DFT results

Q: What does LDA give for Sc3InAlN5 (R3m)?
A: The computed minimum direct energy gap is 1.522 eV.

Task: estimate the r²SCAN result for Ni$_2$SbVO$_6$ (No. 146).
Answer: largest atomic spin magnetic moment 1.820 μ_B

Q: What does PBE+D3(BJ) give for V$_3$WS$_4$Se$_4$ (No. 187)?
A: The magnetization M is 0.20 Bohr magnetons per atom.

Q: What does rigid-ion Morse (force field) give for Al$_2$O$_3$ (No. 160) (under uniaxial strain of +1.5% in the [11-20] direction, other dimensions fixed)?
A: The energy difference ΔE with respect to the unstrained lattice is 2.235 meV/atom and the uniaxial stress (tension positive) is 5.372 GPa.

Task: estimate the LDA result for LaYPt$_4$Pb$_4$ (No. 99) (remark: doubtful).
Answer: density of states at the Fermi level 0.567 states/eV per atom

Task: estimate the MS2 result for BaNbMnBi$_2$ (No. 119).
Answer: magnetization M 0.41 Bohr magnetons per atom

Task: estimate the PET-OMAD-S (machine-learned potential) result for SnSi3 (P3m1).
Answer: lowest optical phonon frequency at Γ (imaginary shown as negative) 62.48 cm⁻¹

Q: What does PBE give for GeSi$_2$N$_4$ (No. 6) (+1% uniaxial deformation along [100])?
A: The lattice constant a is 7.864 Å, the unit-cell edge length b is 2.981 Å, the lattice parameter c is 7.809 Å, the theoretical density is 3.873 g/cm3, the mean nearest-neighbour distance is 1.759 Å and the shortest N–neighbor distance in the first coordination shell is 1.732 Å.